Calculated properties

compound; system; theory; remark; result
isolated slab with 3 metal-atom layers built from bulk ferroelectric Pca21 HfO₂ in the (111) orientation; c as the polar axis, uptake of 4 H₂O per surface in a 45 Å² cell; r²SCAN on r²SCAN+rVV10 geometries; "the same calculation in r2SCAN+rVV10 missed its lab check; includes the effect of the field from its faces' net charge"; adsorption energy per H₂O relative to the bare film (negative if favorable) -1.188 eV
free-standing Hf₀.₅Zr₀.₅O₂ slab (parent phase: tetragonal P42/nmc, orientation: (112), cation layers: 8); 1 peroxo-type O adatom(s) per 37 Å² surface cell on each side, layer-by-layer Hf/Zr ordering, indices of the 3.6 × 3.6 × 5.2 Å bulk cell; HSE06 on r²SCAN+rVV10 geometries; "not checked against measurements; rough, as the bare film leaves this phase"; peroxide formation energy per added O, referenced to the clean slab and O₂ (negative = exothermic) 0.071 eV
isolated slab with 8 metal-atom layers built from bulk ferroelectric Pca21 ZrO₂ in the (011) orientation; c as the polar axis, uptake of 3 H₂O per surface in a 38 Å² cell; r²SCAN on r²SCAN+rVV10 geometries; "the same calculation in r2SCAN+rVV10 missed its lab check; includes the effect of the field from its faces' net charge; rough, as the bare film leaves this phase"; adsorption energy per H₂O relative to the bare film (negative if favorable) -1.040 eV